Computed values

## MoTaB in #63, (1 5 1) surface plane
r²SCAN results
work function Φ: 3.93 eV

## LuScN2 in R-3m
DD-RSH-CAM with spin-orbit coupling results
computed energy gap: 0.85 eV

## 1T-NiTe2 in P-3m1, orbitals: Ni Te
r2SCAN+rVV10 results
Ni-s character of the states at the Fermi energy in an isolated layer: 1 %
Ni d contribution to the monolayer DOS at the Fermi level: 30 %
Te-s character of the states at the Fermi energy in an isolated layer: 1 %
Te p-orbital character of the states at E$_F$ in the freestanding monolayer: 65 %

## Y3Ni2Zn9 in Immm
r²SCAN results
shear modulus: 34 GPa
elastic modulus: 90 GPa